Calculated properties

crystal  symmetry  theory  anisotropic Eliashberg Tc with SOC [K]
AuPb3  I-42m  anisotropic Eliashberg theory in PBEsol, with spin-orbit coupling  3.8
NiAs-type ScTe  P63/mmc  anisotropic Eliashberg theory in PBEsol, with spin-orbit coupling  0.1
intermetallic Ir3Cu  Pm-3m  anisotropic Eliashberg theory in PBEsol, with spin-orbit coupling  11.6
Ta2Te2Se  P2_1/m  anisotropic Eliashberg theory in PBEsol, with spin-orbit coupling  1.0
LiSb2Te4  R-3m  anisotropic Eliashberg theory in PBEsol, with spin-orbit coupling  0.4
C15 HfW2  Fd-3m  anisotropic Eliashberg theory in PBEsol, with spin-orbit coupling  0.0